DFT results

rev-vdW-DF2 predicts that Bi3 cluster adsorbed on clean GaN(10-10) (without surface reaction) (remark: the same calculation in r2SCAN+rVV10 missed its lab check) has a heaped or upright minus flat-lying energy difference of 1.27 eV. PBEsol predicts that a 4-atom Ru cluster on β-Si3N4(10-10) with 4.5 NH2 and 4.5 NH per nm² (unreacted with the surface) (remark: the same calculation in r2SCAN+rVV10 missed its lab check; may include a change of the surface itself; an atom lies within the surface; a lower flat form between the capping groups may have been missed; rests on an intact structure that is metastable against reacting with the surface) has a heaped or upright minus flat-lying energy difference of -1.14 eV. rev-vdW-DF2 predicts that Co_2 on the α-cristobalite SiO2(101) surface, surface Cl concentration 4.9 nm⁻² (without surface reaction) (remark: the same calculation in r2SCAN+rVV10 missed its lab check; rests on an intact structure that is metastable against reacting with the surface; the flat form may be barely stable, or a saddle) has a heaped or upright minus flat-lying energy difference of -0.02 eV. RPBE gives Bi5 cluster on Al(111) (without surface reaction) (remark: the same calculation in r2SCAN+rVV10 missed its lab check) a heaped or upright minus flat-lying energy difference of 0.42 eV. RPBE gives a 5-atom Fe cluster on Cu(111) (unreacted with the surface) (remark: the same calculation in r2SCAN+rVV10 missed its lab check) a heaped or upright minus flat-lying energy difference of -0.27 eV. rev-vdW-DF2 predicts that a 3-atom Pd cluster on bare wurtzite ZnO(10-10) (unreacted with the surface) (remark: the same calculation in r2SCAN+rVV10 missed its lab check) has a heaped or upright minus flat-lying energy difference of 1.02 eV. PBEsol predicts that W6 cluster adsorbed on clean RuAl(110) (without surface reaction) (remark: the same calculation in r2SCAN+rVV10 missed its lab check) has a heaped or upright minus flat-lying energy difference of 0.03 eV. r2SCAN+rVV10 predicts that a 3-atom Fe cluster on TiN(111), with a full layer of O in the places of the next N (unreacted with the surface) (remark: this method missed its lab check; rests on an intact structure that is metastable against reacting with the surface; an idealized termination) has a heaped or upright minus flat-lying energy difference of 0.22 eV. r2SCAN+rVV10 gives a 2-atom Re cluster on θ-TaN(0001) terminated by one monolayer of NH in the next N positions (without surface reaction) (remark: this method missed its lab check; rests on an intact structure that is metastable against reacting with the surface; the slab's magnetism may be an artefact; an idealized termination; the flat form isn't level) a heaped or upright minus flat-lying energy difference of -1.01 eV. HSE06+D3(BJ)//r2SCAN+rVV10 predicts that Ru4 cluster adsorbed on the clean (001) surface of monoclinic WO3 (without surface reaction) (remark: the same calculation in r2SCAN+rVV10 missed its lab check; the program warned about an electronic state; the flat form isn't level) has a heaped or upright minus flat-lying energy difference of 0.85 eV. PBEsol gives Bi_3 on clean Ge(100)-p(2×2) with buckled dimers (without surface reaction) (remark: the same calculation in r2SCAN+rVV10 missed its lab check; may include a change of the surface itself) a heaped or upright minus flat-lying energy difference of 0.58 eV. rev-vdW-DF2 predicts that Ti_6/TiO2(110) (rutile, clean surface) (without surface reaction) (remark: the same calculation in r2SCAN+rVV10 missed its lab check; a larger cell may hold a lower, longer shape; rests on an intact structure that is metastable against reacting with the surface; depends on the slab's thickness; the flat form isn't level) has a heaped or upright minus flat-lying energy difference of -0.13 eV. RPBE gives Zn5 cluster adsorbed on clean ZrN(100) (without surface reaction) (remark: the same calculation in r2SCAN+rVV10 missed its lab check; a larger cell may hold a lower, longer shape; the program warned about an electronic state) a heaped or upright minus flat-lying energy difference of 0.05 eV. RPBE gives Sb6 cluster on Ag(111) (without surface reaction) (remark: the same calculation in r2SCAN+rVV10 missed its lab check; a larger cell may hold a lower, longer shape) a heaped or upright minus flat-lying energy difference of 0.66 eV. PBEsol predicts that Sb_5 on Ru(0001)-(2×2)-O (0.25 ML, hcp sites) (without surface reaction) (remark: the same calculation in r2SCAN+rVV10 missed its lab check) has a heaped or upright minus flat-lying energy difference of 2.11 eV. PBEsol gives Sb4 cluster on Rh(111) (without surface reaction) (remark: the same calculation in r2SCAN+rVV10 missed its lab check) a heaped or upright minus flat-lying energy difference of 3.12 eV.